Calculated properties

amorphous InZnO_x (In/Zn = 5/1), In atom (bonded to 5 O; to 6 O without the defect; 2.59 Å from the defect) at an O vacancy (charge +2; the missing O was bonded to 4 In and 1 Zn; nearest metals Zn at 2.2 Å, In at 2.5 Å, In at 2.6 Å, In at 2.7 Å and In at 2.8 Å)
functional: DFT (r2SCAN)
remark: not checked against measurements; a learned potential made the glass; without the cell's charged background, about 0.2 eV higher per unit of positive charge; with the core hole its sign may differ
initial-state indium 1s core-electron binding energy minus its mean value in the film without defects: 0.19 eV
initial-state In 1s core-level binding energy shift relative to the same atom in the defect-free structure: 0.36 eV

aqueous conversion of [B(C4H4O6)(OH)2]⁻ (tetrahedral, singlet, ligand bound by 1 alcohol O and 1 carboxyl O, protonated at alcohol O and carboxyl O) to [B(C4H3O6)(OH)(H2O)]⁻ (tetrahedral, singlet, ligand bound by 1 alcohol O and 1 carboxyl O, protonated at alcohol O), balanced by liquid water; ligand, in any protonation state: L-tartrate
functional: r²SCAN-D4/SMD//B3LYP-D4 with no outer waters
remark: not checked against measurements
standard free energy change ΔG° at 25 °C: 5.4 kJ/mol

Al-doped rutile TiO<sub>2</sub> with 2 Al replacing Ti and 1 O vacancy per 16 formula units, (100) film, biaxial strain ε = -1%, minimum-energy configuration among those sampled, Cm space group
functional: HSE06 on r²SCAN+rVV10 geometries
remark: not checked against measurements; the rutile cell can't hold a distortion that may lower it
calculated bandgap: 3.53 eV

4-formula-unit perovskite SrTiO<sub>3</sub> cell containing 1 Mg and 2 Ta in place of Ti atoms, lowest-energy configuration found, zero stress, space group P1, pseudocubic axes with a ≤ b ≤ c
functional: DFT-PBEsol
remark: the same calculation in PBEsol on the r2SCAN+rVV10 structure missed its lab check
ε<sub>∞</sub>,aa: 4.97
ε<sub>∞</sub> along b: 4.97
optical dielectric constant along the c axis: 5.00

pair of neutral As and Rb atoms in vacuum, head-on approach along the lowest potential curve found, at the stated c.m. energy
functional: scalar-relativistic CCSD(T)
remark: not checked against measurements
internuclear separation at closest approach for E = 1 eV: 2.323 angstrom
internuclear separation at closest approach for E = 3 eV: 2.050 angstrom
internuclear separation at closest approach for E = 10 eV: 1.712 angstrom
internuclear separation at closest approach for E = 30 eV: 1.421 angstrom
internuclear separation at closest approach for E = 100 eV: 1.112 angstrom
internuclear separation at closest approach for E = 300 eV: 0.844 angstrom

SiMe3Cl adsorbed on a free monolayer of MoS2, with one top S in 16 missing, coverage 0.72 per nm², intact
functional: rev-vdW-DF2//r²SCAN+rVV10
remark: not checked against measurements
energy of adsorption, negative when adsorption is favorable: -0.42 eV

α-cristobalite SiO<sub>2</sub>(101) with 4.9 single Si-OH groups per nm², reaction O-H* + O-Hf(NEtMe)3* → (O)2Hf(NEtMe)2* + HNEtMe (later ligand exchange; following O-H* + Hf(NEtMe)4 → O-Hf(NEtMe)3* + HNEtMe; the grafted Hf is bonded to one O and one OH of the surface), surface cell area 1.63 nm²
functional: ωB97M-V//r²SCAN+rVV10
remark: not checked against measurements
E<sub>rxn</sub> to fully separated products: -0.13 eV
best-site reaction energy, products separated: -0.26 eV
reaction energy to the adsorbed products, before desorption: -0.55 eV
desorption energy E<sub>des</sub> (gaseous product): 0.42 eV

a-InGaZnO<sub>4</sub> at a low density of 5.24 g/cm³, O atom (bonded to 1 Ga and 2 Zn; 2.71 Å from the defect) at interstitial H (charge -1; as H on metal; nearest metals In at 1.8 Å, Zn at 2.0 Å, Zn at 2.4 Å, Zn at 2.5 Å and In at 3.2 Å)
functional: LAK on r²SCAN geometries
remark: such values missed their lab check; a learned potential made the glass; usually not the lowest form at this charge
¹⁷O quadrupolar coupling constant C_Q: 4.28 MHz

SiO<sub>2</sub> film on the Si(001) substrate in model 2, O atom (bonded to 2 Si at 1.65 to 1.75 Å with an angle of 142°; 2.5 Å from the defect's centre; 2.1 Å into the Si from the interface) at a regular Si-Si bond with added H (charge -1; 1.6 Å into the Si from the interface) in a stack
functional: r²SCAN ΔSCF on HSE06 geometries
remark: atoms' shifts narrowly missed their lab check; one small model of the interface
ΔE<sub>B</sub>(O 1s) relative to the same atom in the defect-free system: -1.17 eV

amorphous Si<sub>3</sub>N<sub>4</sub> film surface with NH<sub>2</sub> and NH site densities of 4.3 and 4.3 nm⁻², respectively, MoO2Br2 adsorbed on a full inhibitor layer of acetylacetone (enol) (bound by Hacac + NH2* → C5H7O2* + NH3; 3.4 per nm²), less one molecule per cell,, 1.16 nm² surface unit cell
functional: HSE06-D3(BJ)//r²SCAN+rVV10
remark: not checked against measurements; one patch of a glass that a learned potential made; the slab has a lower form
energy of molecular adsorption, with negative values meaning bound: -0.98 eV

bare TiN(100) slab, reaction Ru(chd)(CO)3 → C9H7O3Ru* + H* (by C-H scission, on the surface's metal atoms; Ru(chd)(CO)3 = tricarbonyl(1,3-cyclohexadiene)ruthenium) at a full inhibitor layer of butanal (bound by butanal → C4H7O* + ½ H2; 5.6 per nm²), less one molecule per cell,, A = 1.78 nm², P = 10 Pa
functional: transition-state theory on r²SCAN+rVV10
remark: not checked against measurements; a product has no bond to the surface, and might desorb; its electronic state is in doubt; with estimated vibrations
log10(k<sub>rev</sub>/s⁻¹) at 250 °C: 9.9

niobium monoarsenide (NbAs) (I4<sub>1</sub>md, No. 109), free-standing 2.36 nm thick (001) film, asymmetric slab of 16 atomic layers, Nb-terminated top surface
functional: RPBE on rescaled r²SCAN geometries
DOS at E<sub>F</sub>: 0.320 states/(eV atom)

m-hafnium dioxide, Al<sub>Hf</sub>–F<sub>O</sub> complex, charge 0, on the O site with 3 Hf at 2.04 to 2.14 Å, atom: Hf with 6 O at 2.03 to 2.22 Å and 1 F at 2.16 Å, 2.2 Å from the defect
functional: HSE06 ΔSCF on r²SCAN geometries
remark: such values missed their lab check, which had only other elements; the frozen core may make Hf's shifts 10 to 20% too large
binding-energy shift of the Hf 4f photoemission peak from its position in the defect-free material: 0.34 eV

the gas-phase dissociative ionization e⁻ + Si(OH)(OEt)3 → Si(OH)(OEt)2 + OEt⁺ (rearranged) + 2 e⁻
functional: ωB97M-V//ωB97X-D3(BJ)
remark: not checked against measurements
thermochemical onset at 0 K: 11.63 eV

wurtzite GaN (0001) slab model (space group P63mc, 3 cation layers, no substrate), cell: 2×2, cell area: 35 Å², adsorbates per cell: 3 × (F⁻ on positive face + H⁺ on negative face)
functional: r²SCAN+rVV10
remark: not checked against measurements; sensitive to the arrangement of H; the k-mesh can miss a band edge
E<sub>ea</sub> relative to the bulk conduction-band edge (positively polarised face): 5.20 eV
EA (bulk band edge, negative polar face): 2.08 eV

the gas-phase dissociation ZrEt⁻ → Zr⁻ + C2H5
functional: ωB97M-V//ωB97X-D3(BJ)
remark: not checked against measurements; an atom's spin-orbit lowering may be too small
dissociation energy at 0 K: 2.65 eV

adlayer of MoCp on Mo(111), 1.55 nm² surface supercell
functional: RPBE//rev-vdW-DF2
remark: not checked against measurements
adlayer formation energy per adsorbate at 0.6/nm², with bulk Mo, gaseous CH<sub>4</sub> and gaseous H<sub>2</sub> as reference states: 4.65 eV
adlayer formation energy per adsorbate at 1.3/nm², with bulk Mo, gaseous CH<sub>4</sub> and gaseous H<sub>2</sub> as reference states: 4.79 eV
adlayer formation energy per adsorbate at 1.9/nm², with bulk Mo, gaseous CH<sub>4</sub> and gaseous H<sub>2</sub> as reference states: 5.07 eV
adlayer formation energy per adsorbate at 2.6/nm², with bulk Mo, gaseous CH<sub>4</sub> and gaseous H<sub>2</sub> as reference states: 5.16 eV
adlayer formation energy per adsorbate at 3.2/nm², with bulk Mo, gaseous CH<sub>4</sub> and gaseous H<sub>2</sub> as reference states: 5.56 eV
adlayer formation energy per adsorbate at 3.9/nm², with bulk Mo, gaseous CH<sub>4</sub> and gaseous H<sub>2</sub> as reference states: 6.01 eV

third transition state in the aqueous cleavage of the Si-O bond of Si(OSiH3)(OH)F-OSiH3 (a cluster model of SiO2) by acid hydrolysis with H3O⁺, 3 further explicit waters, etchant at 1 mol/L, associative path; at this point: Si-O breaks
functional: ωB97M-V/SMD//B3LYP-D4
Si–O(leaving group) Wiberg bond index: 0.21
intrinsic atomic orbital (IAO) charge on the Si center: 1.96 e
partial charge on the leaving oxygen from intrinsic atomic orbital analysis: -0.86 e

MeCp overlayer on Ir(111), 1.03 nm² surface supercell
functional: rev-vdW-DF2
work function at a coverage of 1.0 per nm²: 4.63 eV
average Bader charge per adsorbate at a coverage of 1.0 nm⁻²: -0.08 e
work function at a coverage of 1.9 per nm²: 4.00 eV
average Bader charge per adsorbate at a coverage of 1.9 nm⁻²: -0.19 e
work function at a coverage of 2.9 per nm²: 3.64 eV
average Bader charge per adsorbate at a coverage of 2.9 nm⁻²: -0.28 e

otherwise clean Si(001)-2×1, strained by −1.5% in its plane, reaction H* + H* → H2(g) (recombinative desorption) at the two atoms of one dimer (Si-H and Si-H), 2.29 nm² cell
functional: rev-vdW-DF2//r²SCAN+rVV10
remark: not checked against measurements
E<sub>rxn</sub> to fully separated products: 1.79 eV
reaction energy to the adsorbed products, before desorption: 1.71 eV
desorption energy E<sub>des</sub> (gaseous product): 0.07 eV

bare Mo(110) versus methylated amorphous SiO2 (a model of SiOCH), with 2.8 Si-CH3 and 1.4 OH per nm², initial uptake of MoCl5 after the inhibitor bis(dimethylamino)dimethylsilane (100 Pa; a full layer wherever it stays), precursor at 10 Pa
functional: transition-state theory on rev-vdW-DF2//r²SCAN+rVV10 (no better than guessing on published processes)
remark: this method missed its lab check on sticking probabilities; first steps on ideal surfaces, not a film's selectivity; one patch of a glass that a learned potential made; the slab may have a lower form; this approach missed its lab check on selectivity; uptake on Mo(110) is rough
lg of the substrate-to-substrate uptake rate ratio, Mo(110) divided by SiOCH, T = 250 °C: 19.6
lg of the substrate-to-substrate uptake rate ratio, Mo(110) divided by SiOCH, T = 400 °C: 16.3
lg of the substrate-to-substrate uptake rate ratio, Mo(110) divided by SiOCH, T = 550 °C: 14.2

pair of neutral Zr and Tl atoms in vacuum, unrestricted formalism, lowest electronic state obtained
functional: scalar-relativistic CCSD(T)
remark: less sure, as one determinant describes the pair poorly; unlike r2SCAN's
net unpaired electron count at an internuclear distance of 2.2 Å: 1
net unpaired electron count at an internuclear distance of 2.6 Å: 3

reaction SiH3SiHSiH3* → SiH3SiH* + SiH3* on Si/Ti-terminated C54-TiSi2(131) (axes a < b < c)
functional: harmonic transition-state theory on r²SCAN+rVV10//rev-vdW-DF2
remark: the same calculation in rev-vdW-DF2 missed its lab check on barriers; the saddle has no imaginary mode on a rigid slab; the barrier may be too low, as DFT didn't follow the whole path
log10 k<sub>f</sub>(200 °C) in s⁻¹: 12.3
log10 k<sub>f</sub>(300 °C) in s⁻¹: 12.4
log10 k<sub>f</sub>(400 °C) in s⁻¹: 12.4

near-interface Si dangling bond with three Si back-bonds at Al<sub>2</sub>O<sub>3</sub>/Si(001), 0.9 Å into the Si from interface 1, the upper (001) face of Si against Al2O3, total charge 0, reaction: Si-H + H2O → Si-OH + H2
functional: hybrid DFT (HSE06)
remark: one path at one site in one model; a route with other bond changes is lower; an end point may not be fully relaxed; more than one step, with one saddle converged; not checked against measurements
transition-state energy relative to the isolated neutral passivated site and gas-phase H<sub>2</sub>O: 0.93 eV

wurtzite aluminium nitride (P6<sub>3</sub>mc, No. 186), H<sub>i</sub>–H<sub>i</sub> complex, charge 0, C3v symmetry, local vibrational mode: the 2nd highest of 3, a rattling of H2 mixed with its rotation, which is far from harmonic, 2-fold degenerate
functional: DFT (r2SCAN)
isotope shift of the harmonic frequency on replacing both H atoms of the defect with D: -352.6 1/cm
ratio of harmonic wavenumbers before and after replacing both H atoms in the defect with deuterium: 1.373

clean Ru(0001), reaction HfCp(NMe2)3 → C11H22HfN3* + H* (by C-H scission; HfCp(NMe2)3 = (cyclopentadienyl)tris(dimethylamido)hafnium) at a full inhibitor layer of (dimethylamino)trimethylsilane (bound by SiMe3(NMe2) → SiC5H14N* + ½ H2; 1.9 per nm²), A = 1.57 nm², P = 10 Pa
functional: transition-state theory on r²SCAN+rVV10
remark: not checked against measurements; an unconfirmed saddle; the inhibitors move aside, over an unknown barrier; with estimated vibrations
Arrhenius activation energy at 250 °C, relative to the adsorbed state: 0.41 eV
log10 of the pre-exponential factor for the reaction from the adsorbed state in s⁻¹ at 250 °C: 8.4
decadic logarithm of the rate coefficient in s⁻¹ for reaction out of the adsorbed state at 250 °C: 4.4
log10(k<sub>rev</sub>/s⁻¹) at 250 °C: 1.3
base-10 logarithm of the reactive sticking coefficient, 250 °C: -13.4

bare W(110), reaction WF6 → WF5* + F* (dissociative adsorption), 1.13 nm² cell
functional: r²SCAN+rVV10
zero-point vibrational energy (ZPVE) correction to the barrier height, measured from the adsorbed state: -0.01 eV
ΔZPE of the transition state relative to the separated reactants: 0.01 eV
ZPE correction to the adsorption energy of the unreacted adsorbed state: 0.01 eV
zero-point vibrational energy (ZPVE) correction to the reaction energy of the product relative to the separated reactants: -0.02 eV

aqueous-phase complexation reaction Zr(OH)<sub>4</sub>(H<sub>2</sub>O)<sub>2</sub> + H<sub>2</sub>PO<sub>2</sub>⁻ + H⁺ ⇌ Zr(H<sub>2</sub>PO<sub>2</sub>)(OH)<sub>3</sub>(H<sub>2</sub>O)<sub>2</sub> + H<sub>2</sub>O, ligand, in any protonation state: hypophosphite
functional: DLPNO-CCSD(T)/CBS//B3LYP-D4 plus ωB97M-V/SMD solvation with no outer waters and a literature proton hydration energy
remark: not checked against measurements, and ωB97M-V/SMD's mean absolute error on binding constants is 8.1 log units
log K<sub>eq</sub> at 25 °C: 14.2

gaseous MnBr(CO)3, name: bromotricarbonylmanganese
functional: ωB97X-D3(BJ)
zero-point vibrational energy (ZPVE): 0.723 eV
minimum harmonic frequency ω<sub>min</sub>: 26 1/cm
highest vibrational frequency in the harmonic approximation: 2189 1/cm

SiGe (F-43m) at a substitutional Tl doping level of 7.3×10²⁰ cm⁻³ (Si-site dopant fraction x = 3.12%), ordered alloy, neutral dopants in a periodic supercell, undoped r2SCAN lattice parameters, without SOC
functional: HSE06 on r²SCAN geometries
remark: this method missed its lab check
optical effective mass of holes m*<sub>opt</sub>: 0.331 m_e
bare plasma energy: 1.75 eV

oxygen-vacancy–nitrogen complex near the interface of an amorphous SiO<sub>2</sub> film on amorphous InGaZnO<sub>4</sub>, 1.2 Å from interface 2 on the amorphous InGaZnO<sub>4</sub> side
functional: DFT (r2SCAN)
remark: one site in one model; not checked against measurements
binding energy of N relative to a free N atom (positive if bound), charge state 0 before and after binding: 3.86 eV
dissociation energy for release of a free N atom, E<sub>F</sub> = E<sub>CBM</sub> of a-InGaZnO<sub>4</sub>: 4.88 eV

atomic Br adsorbed on Hf/N-terminated HfN(100)
functional: rev-vdW-DF2
remark: this method missed its lab check on binding energies; the program warned about an electronic state
ΔG<sub>ads</sub> (harmonic approximation, 200 °C, 10 Pa): -3.29 eV
ΔG<sub>ads</sub> (harmonic approximation, 300 °C, 10 Pa): -3.09 eV
ΔG<sub>ads</sub> (harmonic approximation, 400 °C, 10 Pa): -2.89 eV